Within DFT (r2SCAN), PdPtNi3GeSi3 (Pm) is found to have an energy of formation of -0.35 eV per atom.

Within PET-OMat-S (machine-learned potential), Fe<sub>2</sub>CoAl (F-43m) is found to have a lowest optical phonon at the zone centre (negative if imaginary) of 233.9 cm⁻¹.

Within DFT (r2SCAN), RbAgI<sub>2</sub> (I-4m2) is found to have a lattice constant a of 4.546 Å and a lattice constant c of 15.25 Å.

Co substituting for V in Ni3V2O8 (Cmce) (1 in 4) was studied in DFT (PBEsol) (remark: doubtful), where its net spin moment of the cell equals 6.023 μB and its largest spin moment on one atom equals 2.396 μB.

Within HISS, the (100) facet of LaNiCuSi<sub>2</sub> (I-4m2) (4.1 Å film) is found to have a theoretical band gap of 0.00 eV.

RhMn<sub>3</sub>Se<sub>8</sub> (P-3m1) was studied in r²SCAN+rVV10, where its bulk modulus equals 44 GPa.

A substitutional As impurity at the S site (As<sub>S</sub>) (next to 1 Ag, 1 Ge and 2 Rh) in AgRhGeS<sub>4</sub> (Imma) (1 in 16) was studied in HSEsol (remark: doubtful: the moment doesn't fit the electron count, so bands are partly filled on this k-mesh), where its theoretical widest gap near the Fermi level equals 0.625 eV, its theoretical gap between filled and empty levels equals 0.000 eV, its net spin moment of the cell equals 0.750 μB and its largest spin moment on one atom equals 0.157 μB.

Within SG4, Rb<sub>2</sub>KP (Cmcm) (remark: doubtful: the gap is so narrow that the bands may be crossed or inverted) is found to have a theoretical band gap of 0.06 eV.

Within DFT (r2SCAN), a neutral Co vacancy (V<sub>Co</sub>) (next to 8 Co and 4 Nb) in TaNbCo<sub>5</sub>Ni (P4/mmm) (32-atom cell, from the pure elements) (remark: doubtful: the cells may be in different spin or electronic states, so their differences needn't come from the stated change) is found to have a defect formation energy of 0.99 eV.

A substitutional Se impurity at the O site (Se<sub>O</sub>) in Sr<sub>4</sub>NiO<sub>6</sub> (R-3c) (4.17% Se) was studied in BEEF-vdW, where its theoretical gap between filled and empty levels equals 0.940 eV.

KRbMnF<sub>5</sub> (Pmmm) was studied in rSCAN, where its net moment equals 0.50 μB per atom.

The neutral Cu interstitial (Cu<sub>i</sub>) in MgHg<sub>3</sub>Se<sub>2</sub>Te<sub>2</sub> (Pmm2) (32-atom cell) was studied in DFT (r2SCAN), where its largest shift of a host atom equals 0.223 Å.

Within DFT (r2SCAN), the (010) surface of Pd3Au2Al (Cmmm) (6.2 Å film) is found to have a density of states within about 0.2 eV of the Fermi level of 0.296 states/eV per atom.

A neutral Pt vacancy (V<sub>Pt</sub>) (site 2 of 4) in Pt<sub>2</sub>Cu (P-1) (36-atom cell, Pt-rich) was studied in hybrid DFT (HSE06) (remark: doubtful: it includes the strain energy of another functional's geometry), where its defect formation energy equals 1.43 eV.

BaPt<sub>3</sub> (R-3m) was studied in DFT (PBEsol), where its elastic constant C33 equals 130.0 GPa, its elastic constant C44 equals 4.12 GPa and its Poisson's ratio (Hill average) equals 0.322.

The (010) surface of Al2Si2O7 (P21/c) (4.7 Å film) was studied in DFT (PBEsol), where its surface energy equals 0.91 J/m².

Within DFT (PBEsol), a neutral O interstitial in CrRu2Zn (P4/mmm) (32-atom cell) is found to have a density of states within about 0.4 eV of the Fermi level of 0.813 states/eV per atom.

Within DFT (r2SCAN), HfTiC<sub>2</sub> (Pmmn) is found to have a lattice constant a of 3.176 Å, a lattice constant b of 4.511 Å, a lattice constant c of 6.342 Å, a density of 9.150 g/cm³, a mean distance to the nearest neighbour of 2.212 Å and a shortest distance between two atoms of 2.185 Å.

Within WC, a substitutional I impurity at the Cl site (I<sub>Cl</sub>) (site 1 of 2) in Cs<sub>2</sub>NiBrCl<sub>5</sub> (I4mm) (20% I) is found to have a theoretical widest gap near the Fermi level of 2.974 eV and a theoretical gap between filled and empty levels of 0.956 eV.

Within hybrid DFT (HSE06), a neutral Zn vacancy (V<sub>Zn</sub>) (next to 8 Ti and 6 Zn) in HfTi<sub>2</sub>Zn<sub>3</sub> (P4/mmm) (24-atom cell, from the pure elements) (remark: doubtful: it includes the strain energy of another functional's geometry) is found to have a defect formation energy of 2.06 eV.

Within optPBE-vdW, a neutral Se vacancy (V<sub>Se</sub>) (next to 3 In and 1 Sn) in MgSnIn<sub>4</sub>Se<sub>8</sub> (R3m) (28-atom cell) is found to have a density of states within about 0.4 eV of the Fermi level of 0.116 states/eV per atom.

A (100) film of RuIn3 (about 7 Å thick) was studied in DFT (r2SCAN) (remark: doubtful), where its work function equals 4.07 eV.

Neutral W on the Mo site (W<sub>Mo</sub>) (site 2 of 8) in WMo<sub>9</sub>Ge<sub>4</sub>Si<sub>2</sub> (P1) (32-atom cell, from the pure elements) was studied in DFT (PBEsol), where its defect formation energy equals 0.45 eV.

Neutral Ti on the Zn site (Ti<sub>Zn</sub>) in Ti<sub>6</sub>ZnAs<sub>2</sub> (P31m) (54-atom cell) was studied in DFT (PBEsol), where its density of states within about 0.4 eV of the Fermi level equals 0.804 states/eV per atom.